According to DFT (r2SCAN), the (0 1 0) monoclinic Y6GeTe3Se2 surface (#12) (t_film = 18.6 Å) has a DOS near EF (about ±0.2 eV) of 0.494 states/eV per atom.
At the HISS level, the (001) surface of RbHgSbSe3 (P21/c) (4.2 Å film) shows a valence band maximum below the vacuum level of 5.39 eV.
According to TASK, monoclinic Nb5Bi (#12) has a DOS near EF (about ±0.4 eV) of 0.693 states/eV per atom.
According to DFT (r2SCAN), Au at the Pt position in orthorhombic Fe6CoPt (#47) (on 1 of 4 sublattice sites) has a DOS near EF (about ±0.4 eV) of 0.522 states/eV per atom, a DOS spin polarization near EF of -48.21 %, a total spin magnetic moment of the cell of 76.79 μ_B and a highest spin magnetic moment among all atomic sites of 3.065 μ_B.
According to mBEEF, a neutral native Ba interstitial in monoclinic Ba2SrCaSe4 (#10) (32-atom supercell, elemental reference states) (remark: doubtful: it includes the strain energy of another functional's geometry) has a defect formation energy of 3.33 eV.
At the DFT (LDA) level, the (1 0 0) tetragonal silver(II) sulfate surface (#82) (t_film = 11.7 Å) shows a WF of 7.56 eV.
According to DFT-PBEsol, Sc at the Hf position (site 2 of 4) in rhombohedral Hf7C3 (#166) (on 1 of 28 sublattice sites) has a DOS near EF (about ±0.4 eV) of 0.598 states/eV per atom.
At the r2SCAN+SOC level, the (001) surface of Ta5NbMo6 (Immm) (6.8 Å film) shows a calculated energy gap of 0.00 eV.
At the DFT (r2SCAN) level, monoclinic CuCd2GaTe2S2 (#5) shows an electron effective mass of 0.11 m0.
At the optB86b-vdW level, the (11-20) trigonal Pb2SnSeTe2 surface (#156) (t_film = 4.4 Å) shows a valence band maximum below the vacuum level of 4.84 eV.
At the DFT (r2SCAN) level, Bi at the Hf position in orthorhombic Ca2HfO4 (#55) (on 1 of 4 sublattice sites) (remark: doubtful) shows a total spin magnetic moment of the cell of 0.500 μ_B and a highest spin magnetic moment among all atomic sites of 0.102 μ_B.
According to optPBE-vdW, trigonal GaB3N3P (#156) has a hole effective mass (harmonic mean over directions) of 0.374 m0.
At the DFT-PBEsol level, the (1 0 0) tetragonal SrVCoP2 surface (#119) (t_film = 5.7 Å) shows a specific surface energy of 1.60 J/m².
According to DFT-PBEsol, BaSrCa4O6 (C2/m) has a formation energy of -2.84 eV atom⁻¹.
According to DFT-PBEsol, the (1 1 0) tetragonal Ru4Pt3 surface (#139) (t_film = 5.7 Å) has a specific surface energy of 2.99 J/m².
According to DFT (r2SCAN), Ni at the Mg position (site 1 of 2) in clinopyroxene magnesium metagermanate (#15) (on 1 of 8 sublattice sites) has a total spin magnetic moment of the cell of 2 μ_B and a highest spin magnetic moment among all atomic sites of 1.693 μ_B.
At the DFT-PBEsol level, tetragonal MnPt4Ni4 (#139) shows a DOS near EF (about ±0.4 eV) of 1.313 states/eV per atom, a DOS spin polarization near EF of -19.20 % and a highest spin magnetic moment among all atomic sites of 3.221 μ_B.
According to PBEsol+DMFT, the (1 0 1) tetragonal VCo4Al5 surface (#123) (t_film = 11.0 Å) has a calculated energy gap of 0.00 eV.
According to r2SCAN+D3(BJ)-ATM, the (1 1 0) monoclinic strontium pyrophosphate surface (#12) (t_film = 11.4 Å) has a calculated energy gap of 5.16 eV.
At the DFT-PBEsol level, the (001) surface of Ca4PtAu (C2/c) (5.5 Å film) shows a WF of 2.83 eV.
According to DFT (LDA), substitutional Zn (site 2 of 2) in 4H hexagonal silver (on 1 of 36 sublattice sites) has a DOS near EF (about ±0.4 eV) of 0.262 states/eV per atom.
According to DFT (r2SCAN), the (0 1 0) orthorhombic ordered Zr0.6Ti0.4N surface (#71) (t_film = 4.4 Å) has an average nearest-neighbor distance of 2.143 Å, a slab thickness between the outermost nuclei of 2.438 Å and a minimum interatomic distance of 2.063 Å.
At the r2SCAN+D3(BJ)-ATM level, tetragonal ScTi2Al4 (#139) shows a DOS near EF (about ±0.4 eV) of 0.818 states/eV per atom.
At the DFT (r2SCAN) level, the (1 0 0) facet of monoclinic cesium tetrafluoroantimonate(III) (#5) (t_film = 7.5 Å) shows a specific surface energy of 0.12 J/m².